According to r2SCAN+D3(BJ), a sheet of TaV3Te8 [R-3m] (2 layers) has an electron work function of 4.95 eV. At the HSE12s level, the (010) surface of Sr3InAlSi2 [Imm2] (11.9 Å film) shows an electron work function of 3.31 eV. According to PBEsol, CaMgAu2 (10-10) [#166] (film 9.4 angstroms in thickness) has an electron work function of 3.28 eV. According to PBEsol, Ni2Sn3 (0001) [#167] (film 10.9 angstroms in thickness) has an electron work function of 4.09 eV. According to PBEsol, La2BiTe (11-20) [#166] (film 4.6 angstroms in thickness) has an electron work function of 3.06 eV. At the PBEsol level, ZrFe4Si2 (001) [#136] (film 3.7 angstroms in thickness) shows an electron work function of 4.78 eV. According to r2SCAN, YPd3Au4 (100) [#71] (film 9.9 angstroms in thickness) has an electron work function of 4.44 eV. At the r2SCAN level, CoNi4 (100) [#87] (film 8.2 angstroms in thickness) shows an electron work function of 4.47 eV.